DFT results

Within r²SCAN, the 121Sb Mössbauer spectrum of half-Heusler ZrCoSb (F-43m) is found to have a Sb Mössbauer shift δ (w.r.t. InSb) of 2.84 mm/s and a quadrupole coupling eQV_zz at the Sb site of 0.00 mm/s.

The Mössbauer signal from 121Sb nuclei in Au3Bi2Sb (#63) was studied in r2SCAN+rVV10, where its Sb Mössbauer shift δ (w.r.t. InSb) equals -2.29 mm/s, its quadrupole coupling eQV_zz at the Sb site equals 1.70 mm/s, its Vzz at the Sb nucleus equals -3.87 ×10²¹ V/m² and its EFG asymmetry parameter η at the Sb site equals 0.38.

The Mössbauer signal from 121Sb nuclei in Ni2CoSb (#123) was studied in r²SCAN, where its Sb Mössbauer shift δ (w.r.t. InSb) equals 3.12 mm/s, its quadrupole coupling eQV_zz at the Sb site equals -0.75 mm/s, its Vzz at the Sb nucleus equals 1.72 ×10²¹ V/m² and its EFG asymmetry parameter η at the Sb site equals 0.00.

The Mössbauer signal from 121Sb nuclei in K4HfSb2F14 (#2) was studied in r²SCAN, where its Sb Mössbauer shift δ (w.r.t. InSb) equals -5.64 mm/s, its quadrupole coupling eQV_zz at the Sb site equals 14.85 mm/s, its Vzz at the Sb nucleus equals -33.9 ×10²¹ V/m² and its EFG asymmetry parameter η at the Sb site equals 0.35.

Within r²SCAN, the 121Sb Mössbauer spectrum of KLi2SbS4 (I-42m) is found to have a Sb Mössbauer shift δ (w.r.t. InSb) of 2.67 mm/s, a quadrupole coupling eQV_zz at the Sb site of 0.37 mm/s, a Vzz at the Sb nucleus of -0.84 ×10²¹ V/m² and an EFG asymmetry parameter η at the Sb site of 0.00.

Within r²SCAN, the Mössbauer signal from 121Sb nuclei in Na4IrSbO6 (#5) is found to have a Sb Mössbauer shift δ (w.r.t. InSb) of 5.63 mm/s, a quadrupole coupling eQV_zz at the Sb site of -2.30 mm/s, a Vzz at the Sb nucleus of 5.25 ×10²¹ V/m² and an EFG asymmetry parameter η at the Sb site of 0.29.

The Mössbauer signal from 121Sb nuclei in AuSbBr4 (#15) was studied in r2SCAN+rVV10, where its Sb Mössbauer shift δ (w.r.t. InSb) equals -9.68 mm/s, its quadrupole coupling eQV_zz at the Sb site equals -1.11 mm/s, its Vzz at the Sb nucleus equals 2.52 ×10²¹ V/m² and its EFG asymmetry parameter η at the Sb site equals 0.11.

The Mössbauer signal from 121Sb nuclei in CdWSbO6 (#102) was studied in r²SCAN, where its Sb Mössbauer shift δ (w.r.t. InSb) equals 6.64 mm/s, its quadrupole coupling eQV_zz at the Sb site equals 4.94 mm/s, its Vzz at the Sb nucleus equals -11.3 ×10²¹ V/m² and its EFG asymmetry parameter η at the Sb site equals 0.57.